{"formula": "Au4Ag5In", "sg": "C2/m", "case": "(100) facet, 21.7 Å film", "xc": "HSE06", "computed band gap [eV]": 0.00}
{"formula": "Sr6In2NF", "sg": "Fm-3m", "case": "Ga(In), 1 in 8", "xc": "r²SCAN+SOC", "remark": "doubtful: it includes the strain energy of another functional's geometry", "substitution energy [eV]": 0.56}
{"formula": "Ca2AuGe2", "sg": "C2/m", "case": "(010) facet, 6.6 Å film", "xc": "r²SCAN", "surface energy [J/m²]": 1.12}
{"formula": "TaPt2", "sg": "Immm", "case": "(001) surface, 12.7 Å film", "xc": "r²SCAN", "surface energy [J/m²]": 2.45}
{"formula": "V2Te3", "sg": "C2/m", "xc": "PBEsol+DMFT", "largest lasting moment of a d shell in the paramagnet [μB]": 0.511, "largest instantaneous moment of a d shell [μB]": 1.989, "mass enhancement of the quasiparticles": 1.492}
{"formula": "La6AgAuO12", "sg": "C2/m", "xc": "SevenNet-0 (machine-learned potential)", "highest zone-centre vibration of the computed cell [cm⁻¹]": 549.5}
{"formula": "Zr4AuIn3", "sg": "P4/mmm", "case": "(110) facet, 4.4 Å film", "xc": "HSE06", "density of states within about 0.2 eV of the Fermi level [states/eV per atom]": 1.288}
{"formula": "A15 Ta3Au", "xc": "BEEF-vdW", "density of states within about 0.4 eV of the Fermi level [states/eV per atom]": 1.140}
{"formula": "ScZr3O", "sg": "R-3m", "case": "W(Zr), 1 in 21", "xc": "r²SCAN", "lattice constant a [Å]": 6.385, "lattice constant c [Å]": 7.850, "mean distance from the doped site to its 2 nearest neighbours [Å]": 2.185, "change in volume per atom [%]": -1.359}
{"formula": "Ca2RhPt3Si4", "sg": "P-4m2", "case": "Ca(Pt)⁰ (4-fold site), 40-atom cell, from the pure elements", "xc": "LDA", "remark": "doubtful: it includes the strain energy of another functional's geometry", "formation energy [eV]": 2.85}
{"formula": "NbNi3Se4", "sg": "P-43m", "xc": "r²SCAN+rVV10", "largest spin moment on one atom [μB]": 0.801}
{"formula": "InSb5Se4Te5", "sg": "Cm", "xc": "r²SCAN+rVV10", "remark": "doubtful", "electron effective mass [electron masses]": 0.17}
{"formula": "TaNbO5", "sg": "Cc", "case": "neutral Nb vacancy, 28-atom cell", "xc": "HSE06", "computed widest gap near the Fermi level [eV]": 3.074, "computed gap between filled and empty levels [eV]": 3.074, "net spin moment of the cell [μB]": 3, "largest spin moment on one atom [μB]": 0.834}
{"formula": "In2TeSe", "sg": "P-3m1", "xc": "GW (G0W0 from r²SCAN)", "computed widest gap near the Fermi level [eV]": 0.864, "computed gap between filled and empty levels [eV]": 0.864}
{"formula": "Heusler Co2MnGa", "case": "Ti(Co), 1 in 16", "xc": "GGA-PBEsol", "density of states within about 0.4 eV of the Fermi level [states/eV per atom]": 0.691, "spin polarisation near the Fermi level [%]": 42.36, "net spin moment of the cell [μB]": 33.23, "largest spin moment on one atom [μB]": 2.683}
{"formula": "BaPtGa", "sg": "P4/nmm", "case": "(100) facet, 4.6 Å film", "xc": "GGA-PBEsol", "remark": "doubtful", "density of states within about 0.2 eV of the Fermi level [states/eV per atom]": 0.855}
{"formula": "NbO", "sg": "Pm-3m", "case": "Rh(Nb), 1 in 12", "xc": "r²SCAN", "lattice constant a [Å]": 4.215, "mean distance from the doped site to its 4 nearest neighbours [Å]": 2.179, "change in volume per atom [%]": -0.165}
{"formula": "Co2Cu2Ni", "sg": "C2/m", "xc": "HSE06", "remark": "doubtful: it relaxed to a cell whose proportions differ from the given one's by over 8%", "density of states within about 0.4 eV of the Fermi level [states/eV per atom]": 0.322, "spin polarisation near the Fermi level [%]": -30.77, "largest spin moment on one atom [μB]": 2.074, "energy of mixing from Co4Ni and Cu4Ni in the I4/m structure [meV/atom]": 27.07}
{"formula": "Au2Cu3InSn6", "sg": "P-3m1", "case": "(10-10) facet, 7.4 Å film", "xc": "HSE12", "remark": "doubtful: it includes the strain energy of another functional's geometry", "surface energy [J/m²]": 0.57}
{"formula": "La2Ni3Si2", "sg": "C2/m", "xc": "LDA", "computed band gap [eV]": 0.00}
{"formula": "La2AuGe", "sg": "P4/mmm", "xc": "MACE-MPA-0 (machine-learned potential)", "shear modulus (Hill average) [GPa]": 8.76, "Young's modulus (Hill average) [GPa]": 25.11, "elastic constant C11 [GPa]": 66.25, "elastic constant C12 [GPa]": 62.34, "elastic constant C13 [GPa]": 56.02, "elastic constant C33 [GPa]": 75.46}
{"formula": "Zr4CN3", "sg": "P-1", "case": "V(Zr)⁰ (site 5 of 5), 32-atom cell", "xc": "BEEF-vdW", "density of states within about 0.4 eV of the Fermi level [states/eV per atom]": 0.246}
{"formula": "Ca3YHf2As6", "sg": "C2/m", "case": "(010) surface, 11.9 Å film", "xc": "r²SCAN+SOC", "density of states within about 0.2 eV of the Fermi level [states/eV per atom]": 0.351}
{"formula": "HfTi6Sn4", "sg": "R-3m", "case": "(10-11) facet, 4.8 Å film", "xc": "GGA-PBEsol", "work function [eV]": 4.03}